First-principles data

crystal, method, remark, result
β-AlGaO3/β-Al0.5Ga1.5O3 on β-AlGaO3(010), a dielectric-dependent hybrid + spin-orbit coupling, -, electron barrier from the first layer into the second -0.645 eV; computed first layer's gap 6.41 eV; computed second layer's gap 5.67 eV
InxGa1−xAs (x = 0.3125)/InxGa1−xAs (x = 0.1875) heterojunction on In0.3125Ga0.6875As(001), HSE06 + spin-orbit coupling, -, electron barrier from the first layer into the second 0.0911 eV; hole barrier from the first layer into the second -0.0196 eV; computed first layer's gap 0.793 eV; computed second layer's gap 0.865 eV
InxAl1−xAs (x = 0.625)/InAs1−xPx (x = 0.5625) heterojunction on InP(001), HSE06 + spin-orbit coupling, -, electron barrier from the first layer into the second -0.256 eV; hole barrier from the first layer into the second 0.00385 eV; computed first layer's gap 1.15 eV; computed second layer's gap 0.896 eV
CdSe/Zn0.3125Cd0.6875Se0.8125Te0.1875 heterojunction on Zn0.125Cd0.875Se(001), HSE06 + spin-orbit coupling, -, electron barrier from the first layer into the second 0.241 eV; hole barrier from the first layer into the second -0.224 eV; computed first layer's gap 1.37 eV; computed second layer's gap 1.39 eV
InxGa1−xSb (x = 0.0625)/AlxGa1−xSb (x = 0.0625) heterojunction on GaSb(110), HSE06 + spin-orbit coupling, -, electron barrier from the first layer into the second 0.0723 eV; hole barrier from the first layer into the second 0.0584 eV; computed first layer's gap 0.510 eV; computed second layer's gap 0.640 eV
SrZrxGe1−xO3 (x = 0.25)/SrxPb1−xTiO3 (x = 0.5) heterojunction on Sr0.5Pb0.5TiO3(001), a dielectric-dependent hybrid + spin-orbit coupling, this method failed a lab check: barrier for electrons, electron barrier from the first layer into the second -1.03 eV
Si0.84375Ge0.15625/Si0.125Ge0.875 on Ge(001), HSE06 + spin-orbit coupling, -, electron barrier from the first layer into the second 0.664 eV; hole barrier from the first layer into the second -0.363 eV; computed first layer's gap 0.510 eV; computed second layer's gap 0.811 eV
AlxGa1−xN (x = 0.1875)/AlxGa1−xN (x = 0.625) heterojunction on Al0.1875Ga0.8125N(10−10), HSE06 + spin-orbit coupling, -, electron barrier from the first layer into the second 0.454 eV; computed first layer's gap 3.62 eV; computed second layer's gap 4.43 eV
In0.0625Ga0.9375As/Al0.625Ga0.375As0.75Sb0.25 on GaAs(001), HSE06 + spin-orbit coupling, -, electron barrier from the first layer into the second 0.312 eV; hole barrier from the first layer into the second -0.0842 eV; computed first layer's gap 1.19 eV; computed second layer's gap 1.42 eV
Zn0.1875Cd0.8125Se/Zn0.1875Cd0.5Mg0.3125S0.4375Se0.5625 on InP(001), HSE06 + spin-orbit coupling, -, electron barrier from the first layer into the second 0.437 eV; hole barrier from the first layer into the second 0.464 eV; computed first layer's gap 1.46 eV; computed second layer's gap 2.36 eV
β-(AlxGa1−x)2O3 (x = 0.125)/β-AlInxGa1−xO3 (x = 0.25) heterojunction on β-Ga2O3(001), a dielectric-dependent hybrid + spin-orbit coupling, -, electron barrier from the first layer into the second 0.362 eV; computed first layer's gap 5.23 eV; computed second layer's gap 5.71 eV
ZnxCd1−xSe (x = 0.4375)/CdxMg1−xSe (x = 0.8125) heterojunction on Zn0.375Cd0.625Se(001), HSE06 + spin-orbit coupling, -, electron barrier from the first layer into the second -0.0505 eV; hole barrier from the first layer into the second 0.0936 eV; computed first layer's gap 1.67 eV; computed second layer's gap 1.71 eV